DFT-PBEsol predicts that Hf$_{3}$PbC$_{2}$ (P6$_{3}$/mmc) has a density of states N(E) averaged over approximately E$_{F}$ ± 0.4 eV of 0.255 states/eV per atom.